Simulation summary

r2SCAN+rVV10 gives a surface O atom (bonded to H and Hf, and to Ru of the adsorbate; accepting an H bond from O; level with the adsorbate-free surface's top heavy atom) beside intact adsorbed RuO4 on hydroxyl-terminated monoclinic HfO₂ (1̄11) (terminal OH: 2.3 nm⁻², bridging OH: 2.3 nm⁻², H₂O: 2.3 nm⁻²) (adsorbate coverage of 0.76 per nm²) (remark: a bond of the surface opens) an O-H bond distance of 0.96 Å, an O-Hf bond distance of 2.25 Å, an interatomic distance of the O-Ru bond (substrate to adsorbate) of 2.28 Å and a H···acceptor distance of the hydrogen bond accepted from O of 1.54 Å.